B$_2$Te$_5$ (space group I4/m) by DFT-LDA → hole mass (harmonic mean over directions) 0.294 m_e